Simulation summary

Hg6S3Se2Te (space group P31m) by DFT (r2SCAN) → lowest zone-centre optic mode frequency (negative when imaginary) 17.99 cm^-1
MgLiCsTe2 (space group I-4m2, tetragonal) by QSGW → calculated minimum direct band gap 4.372 eV
TiZn2GeO6 (space group R3, rhombohedral) by hybrid DFT (HSE06) → E_form -2.04 eV/atom
InVSbF6 (space group P3, trigonal), (0001) biaxial strain, ε = -1% by r2SCAN+rVV10 (remark: without LO-TO splitting) → highest Γ-point phonon frequency 460 cm^-1
In4BiSb3S4 (space group P1) by PET-OMat-S+D3(BJ) (machine-learned potential) → bulk modulus B 20 GPa
CuAg2AsSe4 (space group I-4, tetragonal) by DFT (LDA) → E_form -0.05 eV/atom
Ge2SnTe2S2 (space group Cm) by DFT (PBEsol) → mean atomic volume 24.9 A^3/atom
Ag2CdSe4 (space group I41/a) by DFT (PBEsol) (remark: without LO-TO splitting) → highest Γ-point phonon frequency 243 cm^-1
W4S3Se5 (space group P3m1, trigonal), (0001) biaxial strain, ε = +2.4% by HSE06+D3(BJ) → calculated Eg 0.51 eV
Mo2IrNi (space group P4/mmm) by DFT (LDA) → mean atomic volume 13.4 A^3/atom
GeSi3O8 (space group P2/m) by DFT (PBEsol) → calculated minimum direct band gap 3.838 eV
Nb2CuCS2 (space group P3m1), at 5 GPa by DFT (PBEsol) → mean atomic volume 13.9 A^3/atom
Re4S5Se3 (space group P3m1) by HSE06+D3(BJ) → E_form -0.30 eV/atom
W4Mo (space group Fmmm) by DFT (r2SCAN) → longest center-to-vertex distance in the Mo coordination polyhedron 2.742 angstrom
HfMnBr6 (space group R-3, rhombohedral), in the MnPtBr6 lattice by hybrid DFT (HSE06) → max. atomic spin moment ms 4.629 μ_B
Al3In4Sb3As4 (space group R3m, rhombohedral), in the In4Ga3Sb3As4 lattice by DFT (PBEsol) (remark: without LO-TO splitting) → highest Γ-point phonon frequency 344 cm^-1
montroydite (HgO) by PBEsol0 → calculated Eg 2.88 eV; vs experimental value: band gap 2.19 eV (photoconductivity)
Hg4Mg3S5Se2 (space group R3m, rhombohedral) by r2SCAN0+SOC → calculated minimum direct band gap 1.897 eV
SnZrBa2O6 (space group P4/mmm, tetragonal) by vdW-DF3-opt2 → effective mass of electrons 0.32 m_0
Rh6IrSc (space group Fm-3m, cubic) by hybrid DFT (HSE06) → calculated Eg 0.00 eV
GaSBr (space group Pmn21, orthorhombic) by r2SCAN+D3(BJ) → unit cell dimension a 3.693 angstrom, unit-cell parameter b 7.863 angstrom, lattice parameter c 5.278 angstrom, mass per unit volume 3.937 g/cm3, average nearest-neighbor distance 2.285 angstrom
Al3As2Sb (space group P3m1, trigonal) by DFT (PBEsol) → transverse acoustic velocity vT in polycrystalline form 2.987 km s⁻¹, θD^el 339.1 K
CuAg2Nb (space group P4/mmm, tetragonal) by DFT (r2SCAN) → ħω_p,c 5.192 eV, ⟨ρλ⟩ (orientational average) 12.99 10⁻¹⁶ Ω m², (ρλ)_ab 14.99 10⁻¹⁶ Ω m², ρλ along the c-axis 10.26 10⁻¹⁶ Ω m²
Ga3InP3Sb (space group P3m1, trigonal), (11-20) biaxial strain, ε = -0.8% by DFT (PBEsol) → mean atomic volume 23.2 A^3/atom